Simulation summary

[B3LYP-D4/C-PCM] second transition state in the aqueous cleavage of the Si-N bond of Si(OH)3-N(SiH3)2 (a cluster model of silicon nitride) by water (helped by H2PO4⁻), 3 further explicit waters, etchant at 1 mol/L, associative path; at this point: Si-N breaks and H transfer: length of the Si–N bond to the leaving group = 2.053 Å, unsigned wavenumber of the imaginary mode = 543 1/cm
[B3LYP-D4/C-PCM] the first intermediate in the aqueous cleavage of the Si-N bond of Si(NH2)2F-NH2 (a cluster model of silicon nitride) by water (helped by H3PO4), 3 further explicit waters, etchant at 1 mol/L, associative path; at this point: adduct: length of the Si–N bond to the leaving group = 1.964 Å, Si–O bond distance (new bond) = 1.757 Å, ∠(new ligand–central atom–leaving group) = 87 °
[B3LYP-D4/C-PCM] third transition state in the aqueous cleavage of the Si-N bond of SiH2(NH2)-NHSiH3 (a cluster model of hydrogen-rich nitride or polysilazane) by water, 3 further explicit waters, in pure water, associative path; at this point: H transfer: length of the Si–N bond to the leaving group = 2.097 Å, unsigned wavenumber of the imaginary mode = 725 1/cm
[B3LYP-D4/C-PCM] third transition state in the aqueous cleavage of the Si-N bond of Si(CH2SiH3)(OH)2-NHSiH3 (a cluster model of SiCN) by water (helped by H3PO4), 3 further explicit waters, etchant at 1 mol/L, associative path; at this point: Si-N breaks: length of the Si–N bond to the leaving group = 2.417 Å, unsigned wavenumber of the imaginary mode = 131 1/cm
[B3LYP-D4/C-PCM] second transition state in the aqueous cleavage of the Si-N bond of Si(NH2)2(OH)-N(SiH3)2 (a cluster model of silicon nitride) by F⁻, 3 further explicit waters, etchant at 1 mol/L, associative path; at this point: Si-N breaks: length of the Si–N bond to the leaving group = 2.701 Å, unsigned wavenumber of the imaginary mode = 76 1/cm
[B3LYP-D4/C-PCM] fourth intermediate in the aqueous cleavage of the Si-N bond of Si(NH2)2F-NHSiH3 (a cluster model of silicon nitride) by acid hydrolysis with H3O⁺, 3 further explicit waters, etchant at 1 mol/L, associative path; at this point: adduct: length of the Si–N bond to the leaving group = 1.766 Å
[B3LYP-D4/C-PCM] intermediate in the aqueous cleavage of the Si-N bond of Si(OH)3-NHCH3 (a cluster model of SiCN) by HF with H3O⁺, 3 further explicit waters, etchant at 1 mol/L, its parts already together, associative path; at this point: adduct: length of the Si–N bond to the leaving group = 1.956 Å, Si–F bond distance (new bond) = 1.705 Å, ∠(new ligand–central atom–leaving group) = 179 °
[B3LYP-D4/C-PCM] transition state 3 for aqueous-phase rupture of the Si–N bond by H₃PO₄ in a Si(NH₂)₃-NHSiH₃ cluster representing silicon nitride, 3 further explicit waters, etchant at 1 mol/L, associative path; at this point: 2 H transfers: length of the Si–N bond to the leaving group = 1.818 Å, unsigned wavenumber of the imaginary mode = 1009 1/cm
[B3LYP-D4/C-PCM] the second transition state in the aqueous cleavage of the Si-N bond of Si(NH2)3-NHSiF3 (a cluster model of silicon nitride) by acid hydrolysis with H3O⁺, 3 further explicit waters, etchant at 1 mol/L, associative path; at this point: 3 H transfers: length of the Si–N bond to the leaving group = 1.767 Å, unsigned wavenumber of the imaginary mode = 673 1/cm
[B3LYP-D4/C-PCM] fourth transition state in the aqueous cleavage of the Si-N bond of Si(NH2)2-NH in the ring Si(NH2)2NH(SiH2NH)2 (a cluster model of silicon nitride) by acid hydrolysis with H3O⁺, 3 further explicit waters, etchant at 1 mol/L, associative path; at this point: H transfer: length of the Si–N bond to the leaving group = 1.905 Å, unsigned wavenumber of the imaginary mode = 398 1/cm
[B3LYP-D4/C-PCM] first transition state for Si-N bond cleavage in the silicon nitride cluster model Si(OH)F₂-NHSiH₃ by HF in water, 3 further explicit waters, etchant at 1 mol/L, associative path; at this point: Si-F forms and 2 H transfers: length of the Si–N bond to the leaving group = 1.703 Å, unsigned wavenumber of the imaginary mode = 104 1/cm, d(Si–F) of the forming bond = 2.418 Å, angle between the forming bond and the leaving-group bond = 79 °
[B3LYP-D4/C-PCM] second transition state in the aqueous cleavage of the Si-N bond of Si(NH2)2(OH)-NH2 (a cluster model of silicon nitride) by acid hydrolysis with H3O⁺, 3 further explicit waters, etchant at 1 mol/L, associative path; at this point: 3 H transfers: length of the Si–N bond to the leaving group = 2.008 Å, unsigned wavenumber of the imaginary mode = 209 1/cm